DFT results

AlInN2 [Cm]
functional: r2SCAN
hole mass (harmonic mean over directions): 0.439 m_e

Cd$_{2}$MgZnO$_{4}$ [P$\bar{4}$m2, No. 115], 1 + 1 superlattice
functional: BLYP
hole mass (harmonic mean over directions): 0.436 m_e